Simulation summary

*RuF₅ → *RuF₄ + *F on Ru(0001) predosed with fluorine to 11.8 atoms nm⁻² (surface cell area 1.02 nm²) was studied in r2SCAN+rVV10//rev-vdW-DF2 (remark: the same calculation in rev-vdW-DF2 missed its lab check on clean surfaces' barriers; the barrier may be too high, as the path starts above the reactants' lowest state), where its Ea,app (from the gas-phase reactant) equals -0.06 eV and its change in apparent activation energy relative to the clean surface, both measured from the gas phase equals 4.46 eV.

*CH₃OH → *CH₃O + *H on (CH₃)₃CN*-precovered Mo(110), 2.9 (CH₃)₃CN* nm⁻² (surface cell area 1.75 nm²) was studied in rev-vdW-DF2 (remark: this method missed its lab check on clean surfaces' barriers; any barrier to entering the layer is left out), where its Ea,app (from the gas-phase reactant) equals -0.26 eV.

Within RPBE//rev-vdW-DF2, the reaction Rh(Me-amd)(CO)2* → Rh(Me-amd)(CO)* + CO* on Rh(111) precovered with 7.6 CO per nm² (1.57 nm² cell, Me-amd: N,N'-dimethylacetamidinate) (remark: any barrier to entering the layer is left out; the top lies below the separated reactants or products) is found to have an Ea,app (from the gas-phase reactant) of 1.14 eV.

*CH₃OH → *CH₃O + *H on CO*-precovered Ir(111), 3.9 CO* nm⁻² (surface cell area 1.03 nm²) was studied in rev-vdW-DF2 (remark: this method missed its lab check on clean surfaces' barriers; any barrier to entering the layer is left out), where its Ea,app (from the gas-phase reactant) equals 0.14 eV.